DFT results

When In2AsSb in P4mm (started as Pmm2) is calculated with TPSS (remark: doubtful), the electronic density of states near the Fermi level (within about 0.4 eV) is 0.369 states/eV per atom.
We ran MACE-MPA-0 (machine-learned potential) on Al4MgZnS8 in No. 216 (remark: without LO-TO splitting) and found that its top zone-centre optical mode is 412 cm⁻¹.
When CuPt-ordered InGaAs2 is calculated with DFT-HSE06, the calculated energy band gap is 0.23 eV. When Ga0.5In0.5As (alloy) is measured, the band gap is 0.8 eV (polycrystal, 100 K, direct, n = 5e16 to 2.5e18 cm-3, photoconductivity).
When GeBi2S2Te2 in No. 119 (under 8 GPa) is calculated with MACE-MPA-0 (machine-learned potential), the cell volume per atom is 26.7 Å³/atom.